DFT results

ordered Mg0.25Zn0.75Se (space group P-43m), gadolinium replacing magnesium, ordered alloy; DD-RSH-CAM; minimum Gd–Se interatomic distance in charge state +1: 2.72 angstrom; Gd off-site displacement, q = +1: 0.01 angstrom
antimonselite (antimony triselenide), gadolinium replacing antimony, Wyckoff position 4c, coordinated by 6 Se at an average distance of 2.95 Å; HSE06 hybrid DFT; minimum Gd–Se interatomic distance in charge state +2: 2.89 angstrom; Gd off-site displacement, q = +2: 0.73 angstrom; minimum Gd–Se interatomic distance in charge state 0: 2.91 angstrom; Gd off-site displacement, q = 0: 0.44 angstrom; minimum Gd–Se interatomic distance in charge state -2: 2.86 angstrom; Gd off-site displacement, q = -2: 0.53 angstrom